Computed values

formula & space group & system & theory & remark & result \\
\hline
PdAu$_2$Cu$_4$Sn$_5$ & P3m1, trigonal & neutral Pd$_{\mathrm{Sn}}$ (site 5 of 5), 36-atom supercell & HSE06 & - & DOS within ~0.4 eV of E$_F$ 0.331 states/eV per atom \\
La2RuCo3 & P63/mmc & Ir substituting for Ru, 1 in 6 & PBEsol & - & DOS within ~0.4 eV of E$_F$ 1.308 states/eV per atom \\
Y$_2$Ni$_3$ZnGe$_4$ & P-4m2, tetragonal & Al$_{\mathrm{Zn}}$, substituted fraction x = 1/4 & PBEsol & - & DOS within ~0.4 eV of E$_F$ 0.395 states/eV per atom \\
tetrataenite (NiFe) & - & Re$_{\mathrm{Ni}}$, x_Re = 6.25% & r²SCAN & doubtful & DOS within ~0.4 eV of E$_F$ 0.657 states/eV per atom; spin polarisation in the vicinity of the Fermi level -46.30 %; cell spin magnetic moment 53.56 μ_B; largest on-site spin moment 2.940 μ_B \\
Sc$_4$Ir$_2$PdZn & R-3m, rhombohedral & neutral Vac$_{\mathrm{Zn}}$, 32-atom supercell & HSE06 & - & DOS within ~0.4 eV of E$_F$ 0.413 states/eV per atom \\
ZrCoSi & Pnma, orthorhombic & - & LDA & - & DOS within ~0.4 eV of E$_F$ 0.719 states/eV per atom \\
V$_4$PS$_8$ & F-43m, cubic & neutral Va$_{\mathrm{S}}$ (4-fold site), 26-atom supercell & r²SCAN & doubtful & DOS within ~0.4 eV of E$_F$ 0.379 states/eV per atom; spin polarisation in the vicinity of the Fermi level -12.31 %; cell spin magnetic moment 5.853 μ_B; largest on-site spin moment 1.334 μ_B \\
Ti$_4$TaAl$_2$C$_3$ & R3m, rhombohedral & - & PBEsol & - & DOS within ~0.4 eV of E$_F$ 0.343 states/eV per atom \\